orthorhombic IrNi₂Au in Pmmm; PW91; density of states within about 0.2 eV of the Fermi level: 1.478 states/eV per atom; mean Fermi velocity: 2.053 10⁵ m/s; spin polarisation near the Fermi level: -1.02 %; largest spin moment on one atom: 0.302 μB
orthorhombic CoAgSi₂ in Pmn2₁; r2SCAN meta-GGA; density of states within about 0.2 eV of the Fermi level: 0.370 states/eV per atom
tetragonal IrRh₂Al in P4/mmm; DFT-LDA (remark: doubtful); density of states within about 0.2 eV of the Fermi level: 0.979 states/eV per atom
orthorhombic SnGe in Imm2, +3.6% uniaxial strain along [010]; DFT (PBE); density of states within about 0.2 eV of the Fermi level: 0.098 states/eV per atom